First-principles data

rhombohedral ZnHfO$_{3}$ (#161), uniaxial strain ∥ [1$\bar{1}$00]: +1.5%
functional: GGA-PBEsol
remark: without LO-TO splitting
highest-frequency Γ mode without LO–TO splitting: 740 cm-1

rhombohedral Y$_{4}$Al$_{3}$N$_{7}$ (#160)
functional: GGA-PBEsol
remark: without LO-TO splitting
highest-frequency Γ mode without LO–TO splitting: 660 cm-1

monoclinic K$_{2}$AcLaTe$_{4}$ (#10)
functional: r²SCAN
remark: without LO-TO splitting
highest-frequency Γ mode without LO–TO splitting: 139 cm-1

rhombohedral ScIn$_{3}$AlN$_{5}$ (#160), uniaxial strain ∥ [1$\bar{1}$00]: +3%
functional: HSE
remark: without LO-TO splitting
highest-frequency Γ mode without LO–TO splitting: 749 cm-1

orthorhombic CaTi$_{2}$N$_{3}$ (#71)
functional: HSE
remark: without LO-TO splitting
highest-frequency Γ mode without LO–TO splitting: 682 cm-1

tetragonal ordered In$_{0.8}$Al$_{0.2}$Sb (#82)
functional: r²SCAN
remark: without LO-TO splitting
highest-frequency Γ mode without LO–TO splitting: 293 cm-1

rhombohedral ordered Ba$_{0.25}$Ca$_{0.75}$Ge$_{2}$ (#155)
functional: PET-MAD-S 1.6 (machine-learned potential)
remark: without LO-TO splitting
highest-frequency Γ mode without LO–TO splitting: 242 cm-1

tetragonal CuTaAl$_{6}$ (#123)
functional: PET-MAD-S 1.6 (machine-learned potential)
remark: without LO-TO splitting
highest-frequency Γ mode without LO–TO splitting: 359 cm-1